First-principles data

MgNi2Sc2 (Immm) / r²SCAN / computed band gap 0.0 eV
C10H8I2N2Pd (C2/c) / HSE06 / computed band gap 2.6 eV
Ag3As2FrK2 (R-3m) / HSE06 / computed band gap 1.5 eV
CuMn2Pd6 (Fmmm) / r²SCAN / computed band gap 0.0 eV
AuVS2 (P63/mmc) / r²SCAN / computed band gap 0.2 eV
MnO12P3SrTi (Cc) / HSE06 / computed band gap 2.8 eV
Na4O4Ti (P-1) / GW (G0W0 from r2SCAN) / computed band gap 6.0 eV
Cl6CsP (R-3m) / HSE06 / computed band gap 2.8 eV
CaSe2Sr (P6_3/mmc) / HSE06 / computed band gap 2.8 eV
CsNa2I3 (Immm) / HSE06 / computed band gap 4.6 eV
NaO6RuY2 (P2_1/c) / r²SCAN / computed band gap 1.5 eV
Ba2Cu3FO6Y (Pmmm) / HSE06 / computed band gap 2.6 eV